{"compound": "SiO2(101) (α-cristobalite, 4.9 single silanols/nm²)", "system": "reaction O-H* + GeMe4 → O-GeMe3* + CH4 (first ligand exchange), 1.63 nm² cell", "method": "RPBE//r2SCAN+rVV10", "remark": "r2SCAN+rVV10 missed its lab check on barriers", "reaction barrier with respect to the adsorbed initial state [eV]": 1.81, "transition-state energy relative to the separated reactants [eV]": 2.05, "activation barrier for the reverse reaction, starting from the adsorbed products [eV]": 2.48, "effective barrier with desorption included (largest climb from any state to a later one along the reaction path) [eV]": 2.05}
{"compound": "SiMe3Cl adsorbed on W(110), with half a layer of O in threefold hollows (2×1)", "system": "coverage 0.88 per nm², intact", "method": "r2SCAN+rVV10", "remark": "at best metastable, as a reacted form is lower in r2SCAN+rVV10", "Bader net charge on the adsorbed molecule or its fragments [e]": 0.05, "ΔΦ [eV]": -1.08}
{"compound": "second intermediate of Si-O bond breaking in the aqueous etching of SiO2 by HF (modeled with the Si(OH)2F-OSi(OH)3 cluster)", "system": "3 further explicit waters, etchant at 1 mol/L, associative path; at this point: adduct", "method": "B3LYP-D4/C-PCM", "r(Si–O_leaving) [Å]": 1.878}
{"compound": "substitutional Hf on the Mo site next to Te vacancy in freestanding 2H-MoTe2 monolayer", "method": "r2SCAN+rVV10+SOC", "remark": "such values missed their lab check", "(-/2-) defect level above the top of the valence band [eV]": 1.03, "(-/2-) defect level below the bottom of the conduction band [eV]": 0.00, "(-1/-2) transition level referenced to vacuum [eV]": -3.91}
{"compound": "amorphous In-Ga oxide (In:Ga = 3:1)", "system": "In atom (bonded to 6 O; 2.57 Å from the defect) at an O vacancy holding two H (charge +2; as one H on metal and a hydroxyl; the missing O was bonded to 3 In; nearest metals In at 1.8 Å, In at 2.2 Å, In at 2.3 Å, In at 3.7 Å and In at 3.7 Å)", "method": "r²SCAN", "remark": "such values missed their lab check, which had only other elements; a learned potential made the glass", "¹¹⁵In NQCC (C_Q) [MHz]": 195, "η_Q": 0.34}
{"compound": "cleavage of the Ge–Si bond by aqueous HF2⁻ in the Ge(SiH3)F2-SiH3 cluster model of SiGe", "system": "3 further explicit waters, etchant at 1 mol/L, an alternative to the lowest path found, associative path", "method": "ωB97M-V/C-PCM//B3LYP-D4", "remark": "this method missed its lab check; ωB97M-V's barriers for Ge and SiGe are far above those from measured etch rates", "effective activation Gibbs energy at 25 °C (maximum rise above the lowest preceding minimum, reactants included) [kJ/mol]": 147.7}
{"compound": "amorphous HfO2 with 6.7 OH per nm²", "system": "reaction O-H* + HfCl4 → O-HfCl3* + HCl at a full inhibitor layer of methanesulfonic acid (bound by MeSO3H + OH* → CH3SO3* + H2O; 4.2 per nm²), less one molecule per cell,, 1.19 nm² cell, gas at 10 Pa", "method": "transition-state theory on HSE06-D3(BJ)//r2SCAN+rVV10", "remark": "not checked against measurements; one patch of a glass that a learned potential made; the reference layer relaxed to a lower form; with estimated vibrations", "Arrhenius E_a of the reaction from the adsorbed state at 250 °C [eV]": 0.80, "log10 of the rate constant from the adsorbed state in s⁻¹ at 250 °C": 5.4, "log10 of the reaction probability at 250 °C": -0.2}
{"compound": "monoclinic (P21/c) Hf0.5Zr0.5O2 with Te on 6.25% of the cation sites", "system": "stress-free, one quasi-random Hf15Zr15Te2O64 cell", "method": "HSE06", "remark": "not checked against measurements", "average ion-clamped dielectric constant ε_∞": 4.48}